DFT results

* palladium [Fm-3m], (111) surface plane, 11.2 Å film: WC (remark: doubtful: it includes the strain energy of another functional's geometry) surface formation energy 1.70 J/m^2; vs measured: Pd (fcc, Fm-3m): mean surface energy = 2.1 J/m²
* zinc silicon nitride [R-3m], (11-20) surface plane, 5.6 Å film: PET-OMat-S (machine-learned potential) surface formation energy 1.20 J/m^2
* Pt2SeTe3 [Cm], (010) surface plane, 4.0 Å film: GGA-PBE (remark: doubtful: it includes the strain energy of another functional's geometry) surface formation energy 0.54 J/m^2
* GeNiPdSi [Pmc21], (010) surface plane, 5.9 Å film: GGA-PBE surface formation energy 1.50 J/m^2
* Al2BeNi3 [Cmmm], (010) surface plane, 12.0 Å film: GGA-PBE surface formation energy 1.44 J/m^2
* epsilon-HfH2 [I4/mmm], (100) surface, 5.2 Å film: optB88-vdW surface formation energy 2.14 J/m^2
* Li2ScBiS4 [C2/m], (010) surface, 3.8 Å film: GGA-PBE surface formation energy 0.36 J/m^2
* C2WZr [P-6m2], (11-20) surface plane, 9.1 Å film: AM05 (remark: doubtful: it includes the strain energy of another functional's geometry) surface formation energy 2.78 J/m^2